First-principles data

According to r2SCAN, La3Ni2Zn4 (C2/m) has a Zn 3d electron count per atom (filled states) of 9.9 and an occupied Zn 3d band center relative to the Fermi level of -7.41 eV.
At the r2SCAN level, HfPdAuIn (F-43m) shows a plasma frequency of 5.28 eV, an RMS Fermi velocity of 7.13 ×10⁵ m/s and a resistivity–mean free path product (ρλ) of 13.0 ×10⁻¹⁶ Ω m².
According to r2SCAN+rVV10, Cs2LaSe4U (P2/m) has a uranium site moment of 2.69 μ_B.
At the r2SCAN level, CaYAgSe3 (P21/m) shows a r2SCAN band gap without spin-orbit coupling of 1.10 eV.
According to r2SCAN, Ir4RhTi5 (P4/mmm) has a Ti 3d electron count per atom (filled states) of 2.8, an occupied Ti 3d band center relative to the Fermi level of -2.82 eV, a Rh 4d electron count per atom (filled states) of 8.3, an occupied Rh 4d band center relative to the Fermi level of -3.37 eV, an Ir 5d electron count per atom (filled states) of 8.0 and an occupied Ir 5d band center relative to the Fermi level of -3.69 eV.
According to r2SCAN, Ca3ScSe4 (P4/mmm) has a heat of formation of -2.15 eV/atom.
At the r2SCAN+rVV10 level, Cl6PuTh (R-3) shows a CBM effective mass of 14.00 mₑ.
At the r2SCAN+rVV10 level, I8Pa2S (C2/m) shows an average QTAIM charge of Pa of 2.17 e, an average QTAIM charge of S of -0.92 e and an average QTAIM charge of I of -0.43 e.